According to MS0, Ca₂AuO₂Cl in R3̄m (+2% equibiaxial strain in (0001), other strain components zero) (remark: doubtful) has a hole mass (harmonic mean over directions) of 7.493 m_e. According to r2SCAN+SOC, 2H-SrNiO₃ (+2.4% equibiaxial strain in (112̄0), other strain components zero) (remark: doubtful) has a hole mass (harmonic mean over directions) of 3.940 m_e. At the DFT (PBEsol) level, KAlHf₂O₆ in Amm2 shows a hole mass (harmonic mean over directions) of 1.859 m_e. According to r2SCAN+D3(BJ), Mo₂S₂SeTe in P3m1 (-3% equibiaxial strain in (0001), other strain components zero) has a hole mass (harmonic mean over directions) of 1.292 m_e, an energy relative to the unstrained cell of 29.87 meV/atom and a mean in-plane stress, positive in tension of -8.234 GPa. According to DFT (r2SCAN), Be₂HgZnTeSe₃ in Cm (biaxially strained by +1.6% in the (001) plane) has a hole mass (harmonic mean over directions) of 0.361 m_e, an energy relative to the unstrained cell of 3.808 meV/atom and a mean in-plane stress, positive in tension of 1.691 GPa. According to DFT (LDA), MgIn₂HfN₄ in P2/m has a hole mass (harmonic mean over directions) of 0.462 m_e. At the AM05 level, LaAlF6 in Fm-3m (remark: doubtful) shows a hole mass (harmonic mean over directions) of 5.573 m_e. At the r2SCAN+D3(BJ) level, CO₂ in P4₂/mnm (external pressure of 0.5 GPa) (remark: doubtful) shows a hole mass (harmonic mean over directions) of 2.980 m_e. At the DFT (r2SCAN) level, CaIn₂SiO₆ in Cc (biaxially strained by -2.4% in the (001) plane) (remark: doubtful) shows a hole mass (harmonic mean over directions) of 2.187 m_e. According to AM05, KAgO2 in Pmmm (-3% biaxial strain in the (001) plane, other dimensions held) has a hole mass (harmonic mean over directions) of 1.604 m_e, an energy relative to the unstrained cell of 12.70 meV/atom and a mean in-plane stress, positive in tension of -4.448 GPa. According to DFT (PBEsol), B₆P₅Sb in Cm has a hole mass (harmonic mean over directions) of 0.291 m_e. At the DFT (r2SCAN) level, Sr₃V₂O₈ in C2 (+1.6% equibiaxial strain in (001), other strain components zero) (remark: doubtful) shows a hole mass (harmonic mean over directions) of 3.444 m_e. According to PBEsol+D3(BJ), Rb₂KI₃Br₆ in C2/m (remark: doubtful) has a hole mass (harmonic mean over directions) of 1.008 m_e. According to r2SCAN+D4, C₄H₁₁NO₂ in P2₁/c (external pressure of 4.5 GPa) has a hole mass (harmonic mean over directions) of 1.457 m_e. According to DFT (PBEsol), Nb₃VO₈F₄ in Pmm2 has a hole mass (harmonic mean over directions) of 1.615 m_e. According to DFT (r2SCAN), Cd₂InTaO₆ in R3 has a hole mass (harmonic mean over directions) of 3.153 m_e.